When a sheet of GeSc2Se2Te2 is calculated with rVV10 (remark: doubtful), the conduction band minimum below the vacuum level is 5.84 eV.